At the r²SCAN level, Zr_{Hf} in intermetallic MgHf2Ga9 (space group P4/mmm) (1 in 8) shows a substitutional energy of -0.5 eV.
At the HSE06 level, intermetallic MnV3Cr3Ru (space group Pmmm) shows a calculated bandgap energy of 0.0 eV.